Simulation summary

Zr2ScN (P63/mmc) was studied in AM05, where its density of states within about 0.2 eV of the Fermi energy equals 1.115 states/eV per atom.
CaCo2P2 (I4/mmm) was studied in optPBE-vdW, where its net magnetization equals 0.2 μB per atom.
Within HSE06+D3, CI3F3Si (C2/m) (under 3 GPa) is found to have a largest I–ligand distance in the first coordination shell of 2.388 Å and a relative volume variation of -24.20 %.
Ca2PdAu3Al2 (P3m1) was studied in optB88-vdW (remark: doubtful: it includes the strain energy of another functional's geometry), where its enthalpy of formation equals -0.8 eV per atom.